Calculated properties

* ordered Cd0.75Zn0.25Te (space group P-43m, cubic), H(i) center, optimal growth conditions for forming the defect: r²SCAN+rVV10 with HSE06 band edges formation energy with Fermi level at valence band top (charge +1) 1.10 eV, formation energy with Fermi level at valence band top (charge -1) 3.14 eV
* Sr2Zn2O2SeS (space group P3m1, trigonal), Li(Zn) center, 1c site (2/3, 1/3, 0.26), most favorable growth conditions for the defect: r²SCAN with HSE06 band edges (remark: further charges may be stable) formation energy with Fermi level at valence band top (charge 0) 1.43 eV, formation energy with Fermi level at valence band top (charge -1) 1.83 eV